Calculations on a-Se-Ge-Sn (38 at.% Ge and 5 at.% Sn, balance Se) with r2SCAN+rVV10 (remark: a learned potential made the glass; this method failed its lab check; its conductivities tend to be low) yield an Allen–Feldman thermal conductivity κ<sub>AF</sub> at T = 600 K of 0.183 W m⁻¹ K⁻¹.